Q: What does HSE06 give for a (10-11)-oriented surface of Sn2Ni3 (space group R-3m, #166) (17.6 Å thick layer) (remark: doubtful: it includes the strain energy of another functional's geometry)?
A: The surface formation energy is 1.29 J m⁻².

Task: estimate the HSE06+D3(BJ) result for substitutional Te on the S site (Te_S) (site 2 of 3) in Nb2PdS6 (space group C2/m, #12) (sublattice concentration 1/18).
Answer: ΔE_sub 1.13 eV

Q: What does HSE06+D3 give for a sheet of Sb2AsS2 (space group C2/m) (3 layers)?
A: The cleaving energy is 0.44 J m⁻².

Q: What does HSE06 give for a (001)-oriented surface of PdRh4 (space group Immm, #71) (6.7 Å thick layer)?
A: The vacuum work function is 4.52 eV.

Task: estimate the r²SCAN result for Y6GeTe3Se2 (space group C2/m, #12).
Answer: volume per atom 27.0 Å³ per atom

Q: What does r²SCAN give for a (11-20)-oriented surface of BaSbAsO6 (space group P312, #149) (5.1 Å thick layer)?
A: The ionisation energy is 7.39 eV.

Q: What does r²SCAN give for PdMoTi2 (space group P4/mmm, #123)?
A: The near-Fermi-level density of states (DOS, window half-width ≈ 0.4 eV) is 0.696 states/eV per atom.

Q: What does PBEsol give for the (001) surface of Co2Cu2Al (space group I4/mmm) (14.2 Å film)?
A: The near-Fermi-level density of states (DOS, window half-width ≈ 0.2 eV) is 1.118 states/eV per atom, the electron spin polarization in an energy window around EF is -67.25 %, the highest spin moment of any atom is 0.790 μ_B, the E_MCA (positive: easy axis, negative: easy plane) is -0.124 meV atom⁻¹, the magnetocrystalline anisotropy constant times film thickness, K·t (positive for an easy axis) is -2.527 mJ/m² and the orbital moment m_orb of the most strongly magnetic element is 0.027 μ_B.

Task: estimate the AM05 result for Sn5SiGe4 (space group Cm, #8) (remark: doubtful: it includes the strain energy of another functional's geometry).
Answer: ΔHf 0.07 eV atom⁻¹

Q: What does PET-OMAD-S (machine-learned potential) give for Sn3La4 (space group I-43d, #220)?
A: The ΔHf is -0.76 eV atom⁻¹.

Q: What does optB88-vdW give for a (10-11)-oriented surface of Ca7Ba2 (space group P-31m, #162) (10.1 Å thick layer)?
A: The vacuum work function is 1.23 eV.

Task: estimate the WC result for KCs3S2 (space group P-4m2, #115).
Answer: volume per atom 40.2 Å³ per atom